clean strained-Si (001) surface (2×1, +3.0% in-plane strain), reaction N (adatom) + Si (top layer) → N (top layer) + Si (adatom) (incorporation of an adatom), 2.51 nm² slab cell by HSE06-D3(BJ)//r2SCAN+rVV10 (remark: not checked against measurements; a bare dimer is flat rather than buckled in some state; its electronic state is in doubt; on this stretched face a flat dimer may be lower) → energy of incorporation, negative when favorable 0.28 eV